Computed values

DFT (r2SCAN) gives Ga-site-doped GaAs (F-43m) with 6.9×10²⁰ Hf atoms per cm³ (3.12% of that sublattice) (regularly spaced neutral dopants, constrained to the pristine r2SCAN cell, no SO coupling) (remark: not checked against measurements; dopant states pin the Fermi level, so the carrier count is an estimate) a hafnium character of the conduction band edge of 0.1 % and a minority-minus-majority spin splitting of the conduction band minimum (CBM) of 0.008 eV.